Calculated properties

A-type lanthanum sesquioxide, Sr(La)–N(O) center, charge +3, spin 1/2, on the O site with 4 La at a mean 2.39 Å, about C1 symmetry, nucleus: La with 7 O at 2.34 to 2.78 Å, 3.78 Å from the atom with the most spin, mean of 2 alike by HSE (remark: the isotropic part lacks core polarization) => principal ¹³⁹La hyperfine value (smallest in size) 10.1 MHz, principal ¹³⁹La hyperfine value (middle in size) 10.3 MHz, principal ¹³⁹La hyperfine value (largest in size) 18.0 MHz